DFT results

formula	case	method	remark	shortest O-Hf bond length between adsorbate and surface [angstrom]	shortest O–O adsorbate–surface bond [angstrom]
O on the bare amorphous HfO2 surface	θ = 0.84 nm⁻²	r2SCAN+rVV10	one small patch, and a learned potential made the glass	2.18	1.48